HSE06 run on FeTiO₃ [Cmcm, orthorhombic] finished: calculated energy band gap = 2.46 eV
r²SCAN run on Mg2Pd3O8 [C2/m] finished: valence-band separation Ev1 − Ev2 = 0.15 eV
r²SCAN run on V4SnGeN2 [P-6m2] finished: calculated Eg (with SOC) = 0.00 eV
r²SCAN run on Ca₅Cu₃ [I4/mcm, tetragonal] finished: interband ε2 at 3 eV = 3.9, interband ε2 at 5 eV = 2.7